With vdW-DF2, we obtain for W4CrN5 (#87) (at 3 gigapascals) a density of states within about 0.2 eV of the Fermi energy of 0.275 states/eV per atom and a maximum spin magnetic moment on a single atom of 2.826 Bohr magnetons. With PBE, we obtain for Cu3Mg2CdSb4 (P-42m) (at 2 GPa) a density of states within about 0.2 eV of the Fermi energy of 0.369 states/eV per atom.